Simulation summary

tetragonal ordered Mg₀.₅Cd₀.₅Pt (P4/mmm, no. 123) by phonons alone in PBEsol, at 300 K → electron mean free path at 300 K 32.8 nm
NaCl-type scandium monoselenide by r2SCAN → electrical resistivity due to phonon scattering at 300 K in the direction of highest conductivity, calculated with r²SCAN 65.47 μΩ cm